Calculated properties

| Crystal | Symmetry | Theory | Remark | Formation energy from the elements [eV/atom] |
|---|---|---|---|---|
| HfZrO4 | P-4m2 | r2SCAN | doubtful: it includes the strain energy of another functional's geometry | -3.7 |
| CuBS2 | R3m | r2SCAN | doubtful: it includes the strain energy of another functional's geometry | -0.2 |